When one Re atom on a free-standing octahedral (1T) ZrS$_{2}$ monolayer missing one S atom from the upper face and a nearest S atom from the lower face (at the transition state for passing through) is calculated with r2SCAN+rVV10 (remark: the spin state depends on the k-mesh), the atomic moment of rhenium by Hirshfeld analysis is 0.75 μ_B and the M$_{tot}$ is 1 μ_B.